Calculated properties

Formula & Symmetry & System & Functional & Remark & Result \\
\hline
orthorhombic Co1 Fe3 & No. 65 & - & DFT-PBE & - & cell parameter a 2.837 angstrom; b 4.029 angstrom; c lattice constant 8.048 angstrom; density 8.175 g/cm³; mean nearest-neighbour distance 2.453 angstrom; shortest interatomic distance 2.449 angstrom \\
PbSn & Pmma & - & DFT-PBEsol & - & mean density of states in a window of roughly ±0.2 eV centred on E$_F$ 0.181 states/eV per atom \\
trigonal C1 N1 Nb1 V1 & No. 156 & neutral hydrogen interstitial (H$_{\mathrm{i}}$), under -1.5% of biaxial strain in the (0001) plane, 36-atom cell & DFT-r2SCAN & - & mean density of states in a window of roughly ±0.4 eV centred on E$_F$ 0.431 states/eV per atom \\
monoclinic Al2 Ga2 O8 Si1 & No. 12 & (001) surface, 14.9 Å film & MACE-MPA-0 (machine-learned potential) & - & surface energy 1.38 J m-2 \\
orthorhombic Si2 Ti1 Zr1 & No. 31 & (100) surface, 5.6 Å film & DFT-PBEsol & - & electron work function 3.97 eV \\
monoclinic Cd1 H4 Mg1 O4 & No. 12 & - & r²SCAN+rVV10 & - & bulk modulus K 58 GPa \\
cubic F6 K2 Mg1 Zn1 & No. 225 & neutral magnesium on the potassium site (Mg$_{\mathrm{K}}$), 30-atom cell, from the pure elements & revPBE+D3 & doubtful: it includes the strain energy of another functional's geometry & E$_{form}$ 3.33 eV \\
monoclinic Ba2 La1 Nb1 O6 & No. 12 & neutral niobium on the lanthanum site (Nb$_{\mathrm{La}}$), 40-atom cell, from the pure elements & DFT-PBEsol & - & E$_{form}$ 2.82 eV \\